* Co-substituted Pbca Hf₀.₅Zr₀.₅O₂ (antipolar orthorhombic), Co/(all cations) = 9.38%, compensating O vacancy site fraction = 4.69%, stress-free, one quasi-random Zr15Hf14Co3O61 cell: r²SCAN+rVV10 mean Bader charge of Co 1.38 e, mean Bader charge of Hf 2.72 e, mean Bader charge of Zr 2.68 e, mean Bader charge of O -1.35 e
* SiHBr* → SiH* + Br* on Mo(321): harmonic transition-state theory on r²SCAN+rVV10//rev-vdW-DF2 (remark: the same calculation in rev-vdW-DF2 missed its lab check on barriers; no saddle, as the path falls straight to the products) log10 of the forward rate constant in s⁻¹ (200 °C) 11.0, log10 of the forward rate constant in s⁻¹ (300 °C) 11.2, log10 of the forward rate constant in s⁻¹ (400 °C) 11.3, log10 of the backward rate constant in s⁻¹ (300 °C, per site at unit coverages) 0.1
* HfSiO4 in I41/amd, vacancy of O next to interstitial H, charge -2, spin 1/2, about C1 symmetry, nucleus: Hf with 1 H at 1.86 Å and 6 O at 2.20 to 2.64 Å, with the most spin: HSE06 net spin on the atom (in its Voronoi cell) 0.354 electrons, net s spin on the atom (in its PAW sphere) 0.001 electrons, net p spin on the atom (in its PAW sphere) 0.005 electrons, net d spin on the atom (in its PAW sphere) 0.305 electrons
* structural model 2 of SiO₂ on (001)-oriented Si, Si atom (bonded to 1 H at 1.46 Å, 1 O at 1.66 Å and 2 Si at 2.37 to 2.38 Å; bonded to the added H; 2.6 Å into the Si from the interface) at a regular Si-Si bond with added H and NH2 (charge 0; 0.4 Å into the Si from the interface) in a stack: r²SCAN ΔSCF on HSE06 geometries (remark: atoms' shifts narrowly missed their lab check; one small model of the interface; the frozen core made Si's shifts 12% too large in test molecules) core-level Si 2p binding-energy shift (relative to the mean line inside the Si without the defect) 1.00 eV
* the gas-phase dissociative ionization e⁻ + SnH(SiH3) → SnH⁺ + SiH3 + 2 e⁻: CCSD(T)//ωB97X-D3(BJ) (remark: not checked against measurements) thermochemical threshold energy at 0 K 9.46 eV
* methylated amorphous SiO₂ with 2.8 Si-CH₃/nm² and 1.4 OH/nm² (model of SiOCH), RuO4 adsorbed on a full inhibitor layer of butanoic acid (bound by nPrCOOH + OH* → C4H7O2* + H2O; 0.7 per nm²), 1.45 nm² cell: transition-state theory on HSE06-D3(BJ)//r²SCAN+rVV10 (remark: not checked against measurements; one patch of a glass that a learned potential made; the slab may have a lower form; with estimated vibrations) Arrhenius activation energy of molecular desorption (250 °C) 0.36 eV, log10 of the rate constant of molecular desorption in s⁻¹ (150 °C) 11.1, log10 of the rate constant of molecular desorption in s⁻¹ (250 °C) 12.0, log10 of the rate constant of molecular desorption in s⁻¹ (350 °C) 12.5
* wet-etch step in which HF in water breaks the Si-Sn bond of the SiGeSn cluster model SiH₂(OH)-SnH₃, 3 further explicit waters, etchant at 1 mol/L, an alternative to the lowest path found, direct path with no adduct: PBE0-D3(BJ)/SMD//B3LYP-D4 (remark: this method missed its lab check) Gibbs energy barrier at 25 °C (largest rise from the reactants or any minimum reached first) 59.5 kJ/mol
* dissociative electron capture by VO yielding V⁻ + O in the gas phase: CCSD(T)//ωB97X-D3(BJ) (remark: not checked against measurements; some of this molecule's thresholds have a large triples correction) thermochemical threshold energy at 0 K 6.12 eV